{"compound": "CaAgIn₂", "space_group": "R3m", "method": "HSE06", "remark": "without LO-TO splitting", "highest optical phonon frequency at Γ [cm^-1]": 166}
{"compound": "Ga5As4Sb", "space_group": "Imm2", "method": "PBEsol", "remark": "without LO-TO splitting", "highest optical phonon frequency at Γ [cm^-1]": 260}
{"compound": "Ca2HfS4", "space_group": "I4/mmm", "method": "LDA", "remark": "without LO-TO splitting", "highest optical phonon frequency at Γ [cm^-1]": 441}
{"compound": "W₃Zn₂CdAl₆", "space_group": "Fmmm", "method": "PBEsol", "remark": "without LO-TO splitting", "highest optical phonon frequency at Γ [cm^-1]": 392}
{"compound": "Zr5Cd", "space_group": "Cmmm", "method": "r2SCAN", "remark": "without LO-TO splitting", "highest optical phonon frequency at Γ [cm^-1]": 189}
{"compound": "VMo", "space_group": "Pm-3m", "method": "LDA", "remark": "without LO-TO splitting", "highest optical phonon frequency at Γ [cm^-1]": 305}
{"compound": "Cd₄SnS₃Se₂", "space_group": "Imm2", "system": "at the lattice parameters of Pb₄SnS₃Se₂", "method": "PET-OMAD-S (machine-learned potential)", "remark": "without LO-TO splitting", "highest optical phonon frequency at Γ [cm^-1]": 241}
{"compound": "AgAlSe₂", "space_group": "P-4m2", "method": "PBEsol", "remark": "without LO-TO splitting", "highest optical phonon frequency at Γ [cm^-1]": 385}